Calculations on Re substituting for Mo (next to 2 Mo, 8 Pt and 2 W) in WMoPt2 [Pm] (1 in 8) with MS1 (remark: doubtful: it includes the strain energy of another functional's geometry) yield a substitution energy of 0.32 eV.
With GAM, we obtain for As substituting for Ge in YZrGe [I4/mmm] (1 in 10) (remark: doubtful: it includes the strain energy of another functional's geometry) a substitution energy of -0.53 eV.
With LDA, we obtain for the Li(Ga) defect in β-gallium selenide [P6_3/mmc, hexagonal] (1 in 16) (remark: doubtful: it includes the strain energy of another functional's geometry) a substitution energy of 0.56 eV.
Calculations on the Hf(Sc) defect in ScZrRuIr [F-43m, cubic] (1 in 8) with BLYP (remark: doubtful: it includes the strain energy of another functional's geometry) yield a substitution energy of 0.41 eV.